DFT results

| formula | symmetry | case | functional | result |
|---|---|---|---|---|
| CH₃Br | P2₁/c | - | TASK | calculated smallest direct gap 5.721 eV |
| SbS₂ | C2/m | initial structure: C2 | rev-vdW-DF2 | calculated smallest direct gap 1.136 eV |
| In₂AlGaSe₆ | P1 | under uniaxial strain of +2.25% in the [001] direction, other dimensions fixed | HSE06 | calculated smallest direct gap 1.993 eV |
| Y₄SiO₈ | C2/m | at a pressure of 3 GPa | mBJ | calculated smallest direct gap 5.280 eV |
| Mg4Zn4S7Se | P3m1 | +3% biaxial strain in the (10-10) plane, other dimensions held | HSE06 | calculated smallest direct gap 2.751 eV; energy relative to the unstrained cell 17.37 meV/atom; mean in-plane stress, positive in tension 3.991 GPa |
| Bi₄Te₄SeS | P2/m | uniaxial strain ε = -0.75% along [010] | PBEsol0 | calculated smallest direct gap 1.393 eV |
| C₁₀H₄Br₂N₄S₄ | P2₁/c | at a pressure of 1 GPa | HSE06+D3(BJ) | calculated smallest direct gap 1.967 eV; hole mass (harmonic mean over directions) 1.085 m_e |
| thiourea (CH₄N₂S) phase VI | - | at a pressure of 1.5 GPa | HISS | calculated smallest direct gap 4.901 eV; hole mass (harmonic mean over directions) 1.604 m_e |